{"compound": "WRu2Co", "space_group": "P4/mmm", "method": "TM", "volume [Å³ per atom]": 13}